Simulation summary

1. solid Y(C5Me5)2(C6H8N) (C6H8N has SMILES Cc1ccc(C)[n-]1), P21/c phase, molecular solid, 4 formula units in each primitive cell: rev-vdW-DF2 D$_{calc}$ 1.334 g/cm³, unique-axis lattice constant 15.190 Å
2. Pca2₁ Hf$_{0.5}$Zr$_{0.5}$O$_2$ with an uncompensated oxygen-vacancy concentration of 6.25% of the O sublattice, cell and ions relaxed to zero stress, single Hf$_{16}$Zr$_{16}$O$_{60}$ SQS cell: r2SCAN+rVV10 density (ρ) 8.247 g/cm³, effective polar phonon frequency 320 cm^-1
3. w-Al$_{0.67}$Sc$_{0.33}$N:Gd with Gd at 4.17% of cation sites, cell and ions relaxed to zero stress, single Al$_{30}$Sc$_{16}$Gd$_2$N$_{48}$ SQS cell: r2SCAN+rVV10 density (ρ) 3.692 g/cm³, effective polar phonon frequency normal to the c axis 595 cm^-1, effective polar phonon frequency (∥ c) 472 cm^-1
4. solid C2H6Cl3NOSi (SMILES CN(C)O[Si](Cl)(Cl)Cl), molecular crystal, space group P21/c, 8 formula units per primitive cell: rev-vdW-DF2 D$_{calc}$ 1.624 g/cm³, unique-axis lattice constant 7.421 Å
5. Sr-doped m-Hf$_{0.5}$Zr$_{0.5}$O$_2$ (P21/c), 9.38 cat% Sr, with 4.69% compensating O vacancies, cell and ions relaxed to zero stress, single Zr$_{15}$Hf$_{14}$Sr$_3$O$_{61}$ SQS cell: r2SCAN+rVV10 density (ρ) 7.508 g/cm³, effective polar phonon frequency 317 cm^-1
6. tetragonal (P42/nmc) HfO2 with Gd on 12.5% of the cation sites and compensating vacancies on 3.12% of the O sites, clamped to the polar phase's (001) plane at +2% biaxial strain, in its own lowest orientation, one quasi-random Hf28Gd4O62 cell: r2SCAN+rVV10 (remark: the tetragonal cell is distorted, and is tetragonal only on average) density (ρ) 9.777 g/cm³, effective polar phonon frequency 269 cm^-1
7. monoclinic (P21/c) HfO2 with Sc on 12.5% of the cation sites and compensating vacancies on 3.12% of the O sites, stress-free, one quasi-random Hf28Sc4O62 cell: r2SCAN+rVV10 density (ρ) 9.341 g/cm³, effective polar phonon frequency 348 cm^-1
8. Al-doped m-ZrO$_2$ (P21/c), 6.25 cat% Al, with 1.56% compensating O vacancies, epitaxially strained to the (111) plane of the polar phase at +2% biaxial strain, in its own lowest-energy orientation, single Zr$_{30}$Al$_2$O$_{63}$ SQS: r2SCAN+rVV10 density (ρ) 5.865 g/cm³, effective polar phonon frequency 322 cm^-1